Computed values

a-In-Ga-O (cation ratio In:Ga = 3:1), In atom (neighbours O at 2.10, 2.13, 2.16, 2.26, 2.27 and 2.29 Å; nearest metal In at 3.13 Å; 4.31 Å from the defect) at an O vacancy (charge +1; the missing O was bonded to 1 In and 2 Ga; nearest metals Ga at 1.7 Å, In at 2.1 Å, Ga at 2.1 Å, Ga at 3.2 Å and In at 3.2 Å) by LAK on r2SCAN geometries (remark: not checked against measurements; a learned potential made the glass; the isotropic part lacks core polarization; this form is never the stable one in HSE06) => isotropic hyperfine constant A_iso of ¹¹⁵In 84.0 MHz, ¹¹⁵In A-tensor principal value (smallest by absolute value) 80.0 MHz, A_mid(¹¹⁵In) (hyperfine principal value of intermediate magnitude) 80.0 MHz, ¹¹⁵In hyperfine interaction along the principal axis of strongest coupling 91.0 MHz
pair of neutral P and Re atoms in vacuum, head-on approach along the lowest potential curve found, at the stated c.m. energy by scalar-relativistic CCSD(T) (remark: not checked against measurements; lacks spin-orbit coupling, which matters here) => internuclear separation at closest approach for E = 1 eV 1.679 angstrom, internuclear separation at closest approach for E = 3 eV 1.622 angstrom, internuclear separation at closest approach for E = 10 eV 1.491 angstrom, internuclear separation at closest approach for E = 30 eV 1.304 angstrom, internuclear separation at closest approach for E = 100 eV 1.042 angstrom, internuclear separation at closest approach for E = 300 eV 0.810 angstrom
pair of neutral Ne and In atoms in vacuum, lowest-energy state found, μ > 0 for In(δ+) polarity by scalar-relativistic r2SCAN => electric dipole moment at an internuclear distance of 3 Å -0.28 D
an extra O atom in amorphous Ti35Al15N50, mean over cells, without zero-point energy by RPBE on rescaled r2SCAN geometries (remark: not checked against measurements; a most stable site has a host atom moved to another place, and a lower one may have been missed; a learned potential made the glass) => energy change per atom on dissolving from triplet O2 gas into the most stable site -4.39 eV
amorphous InGaZnO4 (cooled at 3 K/ps), Zn atom (bonded to 4 O; to 5 O without the defect; 3.41 Å from the defect) at interstitial H (charge -1; as a hydroxyl; nearest metals Ga at 2.4 Å, Ga at 2.4 Å, Zn at 2.5 Å, In at 3.1 Å and In at 3.2 Å) by DFT-r2SCAN (remark: not checked against measurements; a learned potential made the glass; metals trap two of the electrons, and in HSE06 such forms are almost never as stable as charge +1; includes a lasting rearrangement of the glass; without the cell's charged background, about 0.2 eV higher per unit of positive charge; with the core hole its sign may differ) => initial-state Zn 1s binding energy relative to the average for zinc in the defect-free film 0.12 eV, initial-state chemical shift of the Zn 1s XPS binding energy from the same atom's defect-free value -0.05 eV
Me2AlCl on bare GaAs(110), coverage 0.74 × 10¹⁴ cm⁻², molecular state by ωB97M-V//r2SCAN+rVV10 (remark: the same calculation in r2SCAN+rVV10 missed its lab check; counts from the monomer, though the vapour can be largely dimers) => energy of adsorption, negative when adsorption is favorable -1.63 eV
gas-phase reaction Hf(CF3)Cl3 → HfCl3 + CF3 by ωB97M(2)//PBE0-D3(BJ) (remark: not checked against measurements) => enthalpy of bond dissociation at 298 K 300.1 kJ/mol
hydroxyl-terminated α-Al2O3(0001) (bridging OH, 15.3 nm⁻²), ordered monolayer of the aminosilane C6H17NSi (O-H* + R-SiMe2(NMe2) → O-SiMe2R* + HNMe2, R = ethyl) by optB88-vdW on rev-vdW-DF2 geometries (remark: not checked against measurements; a small difference, which magnifies errors) => reaction energy ΔEr per molecule inserted into the monolayer (from 2.04 to 2.56 molecules/nm², negative if downhill) -0.8 eV, reaction energy ΔEr per molecule inserted into the monolayer (from 2.56 to 3.41 molecules/nm², negative if downhill) 2.5 eV
a 5-layer stack of WS2 in AbA BcB CaC AbA BaB stacking, sites lettered from the bottom, anions in capitals by r2SCAN+rVV10 (remark: not checked against measurements) => per-interface interlayer cohesive energy 22.42 meV/Å^2, potential step (top vacuum minus bottom vacuum) -164.7 mV, OOP 2D polarization (positive when pointing up) -1.458 pC/m
BaTiO3(001) thin-film capacitor (polar tetragonal P4mm phase) with TiN(001) electrodes at zero bias (short circuit), 16 cation planes thick, ending in TiO2 below and BaO above, rock-salt TiN strained to fit the film, abrupt single-domain model, polarized toward the top interface by r2SCAN+rVV10 (remark: not checked against measurements; the electrode is strained by up to 6.1%; carriers spilled into the film in r2SCAN+rVV10, so barriers and fields reflect a pinned band edge, not the interface) => out-of-plane polarization of the mid-film structure, evaluated at zero field 29.2 μC cm⁻², displacement field D in the middle of the film 28.9 μC cm⁻²
atomic Cl adlayer on Si-terminated NbSi2(10-12), A = 1.53 nm² by rev-vdW-DF2 (remark: the surface itself rearranges; at best metastable in rev-vdW-DF2; may be far too high, as forms that rebuild the surface were set aside) => work function at a coverage of 13.0 per nm² 5.59 eV, Bader net charge per adsorbed species (mean) at 13.0/nm² -0.65 e
gaseous IrMe(CO)3, name: tricarbonyl(methyl)iridium by ωB97M-V//ωB97X-D3(BJ) => C 2p contribution to the orbital occupied by the extra electron at the optimized anion geometry 62 %, O 2p contribution to the orbital occupied by the extra electron at the optimized anion geometry 24 %, fraction of the excess-electron orbital not spanned by the occupied free-atom shells at the anion equilibrium geometry 10 %, root-mean-square radius of the excess electron's orbital at the optimized anion geometry 2.4 angstrom
gaseous SbHBr2⁺, doublet, rearranged, cation of: dibromohydridoantimony by ωB97X-D3(BJ) => zero-point vibrational energy (ZPVE) 0.232 eV
cyclo[C(CH2CH3)(O)CHCHCHCH]* → EtCp* + O* on Rh(211) by harmonic transition-state theory on rev-vdW-DF2 (remark: this method missed its lab check on barriers) => log10 of the forward rate coefficient in s⁻¹ at 200 °C 8.5, log10 of the forward rate coefficient in s⁻¹ at 300 °C 9.3, log10 of the forward rate coefficient in s⁻¹ at 400 °C 9.9, base-10 logarithm of the per-site reverse rate constant in s⁻¹ at 300 °C and unit coverages -0.4
an O vacancy in a stack of amorphous HfO2 between Pt(111) electrodes, 5.6 Å from the electrode's outer plane at interface 1, in the amorphous HfO2, at a site bonded to 3 Hf, 9.9×10¹³ per cm² by LAK (remark: one site in one model; only metastable here; includes a wider rearrangement of the stack; a lone defect's would differ; run without spin; not checked against measurements) => formation energy at the Fermi energy of the electrode, using the O2 molecule as the chemical potential reference 3.04 eV, energy change on transferring O from this site to an interstitial site within the gate metal (negative if favorable) 4.01 eV
β-Si3N4(0001) with 6.0 NH2/nm² and 6.0 NH/nm², band of the rock of CH3 bonded to Si (the 3rd highest in wavenumber of 4 such; one mode per cell) at the reacting site after the step N-H* + SiMe3(NMe2) → N-SiMe2(NMe2)* + CH4, simulation cell of 1.5 nm² by DFT-PBEsol (remark: not checked against measurements; the product may have lower forms) => infrared intensity per cell for polarization perpendicular to the surface 0.9 km/mol
clean Si(100)-p(2×2) with buckled dimers, N atom (bonded to 2 H and N, and to Si of the surface) of intact adsorbed N2H4, surface concentration Γ = 0.85 nm⁻² by r2SCAN+rVV10 (remark: at best metastable, as a reacted form is lower) => N-H bond distance 1.02 angstrom, bond length d(N-N) 1.46 angstrom, N–Si(surf) bond length 1.94 angstrom, vertical position with respect to the top non-H surface atom prior to adsorption 1.3 angstrom
NaTaO3 crystallized in a perovskite lattice, (001) film, biaxial ε∥ = -2%, SG Pnma, pc axes a ≤ b by DFT (LDA) (remark: the same calculation in PBEsol on the r2SCAN+rVV10 structure missed its lab check) => optical dielectric constant along the a axis 5.32, optical dielectric constant along the b axis 5.32, ε∞ along c 5.34
α-cristobalite SiO2(101) surface with 4.9 single silanol groups per nm², surface O atom (bonded to H and Si, and to Hf of the adsorbate; level with the adsorbate-free surface's top heavy atom) beside the adsorbed product of the step O-Hf(OEt)3* + H2O → O-Hf(OH)(OEt)2* + EtOH (earlier: Hf(OEt)4 monomer binds at O-H and loses OEt as EtOH), surface concentration Γ = 0.61 nm⁻² by HSE06 ΔSCF on r2SCAN+rVV10 geometries (remark: its lab check passed, but had no case like this; the product may have lower forms) => O 1s BE (vs. E_vac of the adsorbate-free surface, one-point calibration to experiment) 539.47 eV, ΔEB(O 1s) relative to the substrate line 1.52 eV
bare TiN(100), reaction [C6H4N3]* + MoO2Cl2 → Cl* + [C6H4N3]MoO2Cl* at a full inhibitor layer of benzotriazole (bound by benzotriazole → C6H4N3* + ½ H2; 5.0 per nm²), less one molecule per cell,, 1.78 nm² cell by optB88-vdW//r2SCAN+rVV10 (remark: not checked against measurements; an unconfirmed saddle; its electronic state is in doubt) => ΔE‡ (from the adsorbed state) 1.66 eV
amorphous In-Ga-Zn oxide (In:Ga:Zn = 1:1:4), H on metal at an O vacancy holding two H (charge 0) by LAK on r2SCAN geometries (remark: such values missed their lab check, which had only other elements; a learned potential made the glass; some sites include a lasting rearrangement of the glass) => arithmetic mean of the ²H C_Q magnitudes at 8 sites 0.062 MHz, min abs(C_Q) for ²H over 8 sites 0.045 MHz, ²H C_Q magnitude (max. of 8 sites) 0.092 MHz, 1σ spread in the magnitude of C_Q(²H) across 8 sites 0.015 MHz
(100) surface of Si0.5Ge0.5 in the 2×1 reconstruction with one F at each end of every dimer, etch step (*GeF)(*Si)2SiF + HF(g) → (*Si)2SiF2 + *GeHF (HF breaking the Si-Ge dimer bond), scission of the 2.47 Å bond at the Si center initially coordinated by one F (1.60 Å), two Si (2.35, 2.36 Å) and one Ge (2.47 Å), 1.22 nm² cell by HSE06-D3(BJ)//r2SCAN+rVV10 (remark: not checked against measurements; one random arrangement of the alloy) => pre-reaction adsorption energy (negative = favorable) -0.36 eV, product energy minus the sum of the isolated reactant energies -1.51 eV
Co(0001) (clean surface), Cl atom (bonded to 3 Co of the surface; one of 2 alike) of the adsorbed product of the step MoCl4* → MoCl3* + Cl* (earlier: MoCl5 dissociates at its bond to Cl), surface concentration Γ = 1.19 nm⁻² by RPBE ΔSCF on r2SCAN+rVV10 geometries (remark: its lab check passed, but had no case like this; the product may have lower forms) => Cl 2p3/2 BE (vs. EF, one-point calibration to experiment) 198.60 eV
Cl adatom on a freestanding 2H-MoSe2 monolayer by rev-vdW-DF2 => stable charge state at midgap Fermi level -1 e